Compound; Symmetry; System; Functional; Remark; log10 of the equilibrium concentration of dissolved S in atoms per host atom at 100 °C; log10 of the equilibrium concentration of dissolved S in atoms per host atom at 400 °C; log10 of the equilibrium concentration of dissolved S in atoms per host atom at 800 °C
hexagonal TaN; P6̄m2, no. 187; interstitial S (Sᵢ), kick-out configuration with S on the N site, in equilibrium with 1 bar H₂S and 1 bar H₂, provided no compound precipitates; r2SCAN+rVV10 on rescaled r2SCAN geometries; "not checked against measurements; the small cell strains the interstitial, raising its energy"; -95.2; -54.0; -34.7
hexagonal Co; P6₃/mmc, no. 194; interstitial S (Sᵢ), FM order, P_S₂ = 1 bar, formation of compound phases not considered; RPBE; not checked against measurements; -32.0; -19.7; -13.9